First-principles data

Q: What does r²SCAN+rVV10 give for a surface Ti atom (bonded to H and 5 N; 0.1 Å below the adsorbate-free surface's top heavy atom) beside reacted SiH3Cl (split into SiH3 (on N and Ti) and Cl (on Ti)) on clean TiN(100) (coverage 0.86 per nm²) (remark: other products may be lower)?
A: The bond length Ti-H is 1.97 Å, the shortest bond length Ti-N is 2.02 Å and the longest bond length Ti-N is 2.25 Å.

Q: What does RPBE on r²SCAN geometries give for Fe on Hf's site in HfB2 (P6/mmm) (remark: not checked against measurements; may not be converged with the cell's size)?
A: The solution energy (against bulk Fe and bulk Hf) is 3.61 eV.

Task: estimate the DD-r²SCAN result for substitutional Rh on the Ga site in GaP (in its lowest form at each charge) (remark: the spin is unsure; not checked against measurements).
Answer: relaxation volume (charge 0) -5.6 Å³, slope of the formation energy with tensile biaxial strain in the (001) plane (charge 0, minimum over orientations) -47 meV/%, slope of the formation energy with tensile biaxial strain in the (001) plane (charge 0, maximum over orientations) 78 meV/%, slope of the formation energy with tensile strain under uniaxial stress along [110] (charge 0, minimum over orientations) -98 meV/% and slope of the formation energy with tensile strain under uniaxial stress along [110] (charge 0, maximum over orientations) 52 meV/%

Task: estimate the ωB97M-V/SMD//B3LYP-D4 with no outer waters result for [Cr(C4H5O6)(H2O)4]²⁺ dissolved in water (octahedral, quartet, ligand bound by 1 alcohol OH and 1 carboxyl O, protonated at alcohol O, carboxyl O and coordinated alcohol O; ligand, in any protonation state: L-tartrate).
Answer: Wiberg bond order from Cr to the ligand's carboxyl O 0.50, Wiberg bond order from Cr to the ligand's alcohol OH 0.35, lowest Wiberg bond order from Cr to water 0.32 and highest Wiberg bond order from Cr to water 0.37